Cd<sub>3</sub>Be<sub>2</sub>Se<sub>4</sub>Te [No. 160] | hybrid DFT (HSE06) | unit-cell edge length a 4.099 Å | c-axis lattice parameter 51.91 Å | D<sub>calc</sub> 5.268 g/cm^3 | mean nearest-neighbour distance 2.470 Å | minimum distance from Be to its nearest neighbors 2.205 Å | longest Be–neighbour distance in the first coordination sphere 2.450 Å